compound, case, method, remark, ¹⁷O quadrupolar coupling constant C_Q [MHz]
amorphous form of InGaZnO4, "O atom (bonded to 2 Ga and 1 Zn; 3.69 Å from the defect) at interstitial H (charge -1; as a hydroxyl; nearest metals Ga at 2.6 Å, Zn at 2.6 Å, Zn at 2.7 Å, In at 3.0 Å and Ga at 3.2 Å)", LAK on r²SCAN geometries, "such values missed their lab check; a learned potential made the glass; it may ionize in a larger cell; metals trap two of the electrons, and in HSE06 such forms are almost never as stable as charge +1; includes a lasting rearrangement of the glass", 4.57